Simulation summary

Within r2SCAN+D4, the (110) surface of GaAl4N5 (I4/m) (9.1 Å film) is found to have a theoretical energy gap of 2.58 eV. Within PET-OMat-S (machine-learned potential), CoPtNi2 (I4/mmm) is found to have a formation energy per atom of -0.06 eV atom⁻¹.